First-principles data

crystal	space group	system	theory	remark	result
Ir4 Ni1 (100)	I4/m	8.9 Å thick film	DFT-PBEsol	-	density of electronic states g(E) within roughly 0.2 eV on either side of the Fermi level 1.289 states/eV per atom
RuZn3	I4/mmm	(100) surface, 3.7 Å film	DFT-PBEsol	-	density of electronic states g(E) within roughly 0.2 eV on either side of the Fermi level 0.704 states/eV per atom
Ir2 La5 (001)	C2/c	3.6 Å thick film	DFT (r2SCAN)	-	density of electronic states g(E) within roughly 0.2 eV on either side of the Fermi level 1.226 states/eV per atom
Co2 Ir1 Ni1 (11-20)	P-6m2	6.5 Å thick film	DFT (r2SCAN)	-	density of electronic states g(E) within roughly 0.2 eV on either side of the Fermi level 0.837 states/eV per atom; DOS spin polarization near E$_F$ -52.55 %; largest local spin magnetic moment μ$_{spin}$ 2.190 Bohr magnetons
Cu1 Ni1 Si2 Y1 (100)	I-4m2	11.8 Å thick film	HSE03	-	density of electronic states g(E) within roughly 0.2 eV on either side of the Fermi level 0.423 states/eV per atom
C2 Hf1 In2 V3 (11-20)	P3m1	7.6 Å thick film	r2SCAN+rVV10	-	density of electronic states g(E) within roughly 0.2 eV on either side of the Fermi level 0.603 states/eV per atom
TiZnGa	-	(11-20) film, about 8 Å thick, with Pb for the outermost Ga	DFT (r2SCAN)	-	density of electronic states g(E) within roughly 0.2 eV on either side of the Fermi level 0.520 states/eV per atom
Au2 Mn1 Sn6 (001)	Immm	14.3 Å thick film	optB88-vdW	doubtful	density of electronic states g(E) within roughly 0.2 eV on either side of the Fermi level 0.479 states/eV per atom
Ge2 Ru1 W1 (110)	Fm-3m	6.5 Å thick film	hybrid DFT (HSE06)	-	density of electronic states g(E) within roughly 0.2 eV on either side of the Fermi level 0.697 states/eV per atom
Au2 Ca1 Si2 (100)	I4/mmm	8.6 Å thick film	HSE12+SOC	-	density of electronic states g(E) within roughly 0.2 eV on either side of the Fermi level 0.250 states/eV per atom
Al2 O1 Sc6 (111)	Fm-3m	15.2 Å thick film	DFT-PBEsol	-	density of electronic states g(E) within roughly 0.2 eV on either side of the Fermi level 1.118 states/eV per atom
Ga1 La1 Rh1 (10-10)	P-62m	12.3 Å thick film	r2SCAN+SOC	-	density of electronic states g(E) within roughly 0.2 eV on either side of the Fermi level 0.719 states/eV per atom
Ba2 Eu1 O6 Re1	Fm-3m	-	PBEsol+SOC	not the ground state	density of electronic states g(E) within roughly 0.2 eV on either side of the Fermi level 0.625 states/eV per atom; largest local spin magnetic moment μ$_{spin}$ 6.175 Bohr magnetons; largest single-atom μ$_{orb}$ (magnitude) 0.608 Bohr magnetons
Pd3 S1	Cmcm	-	hybrid DFT (HSE06)	-	density of electronic states g(E) within roughly 0.2 eV on either side of the Fermi level 0.213 states/eV per atom
Au2Cu3	R-3m	(0001) surface, 3.6 Å film	DFT-PBEsol	doubtful: the k-mesh, or the interpolation on it, may be too coarse	density of electronic states g(E) within roughly 0.2 eV on either side of the Fermi level 0.522 states/eV per atom
Ag1 In1 Sn1 (11-20)	R3m	6.7 Å thick film	hybrid DFT (HSE06)	doubtful	density of electronic states g(E) within roughly 0.2 eV on either side of the Fermi level 0.209 states/eV per atom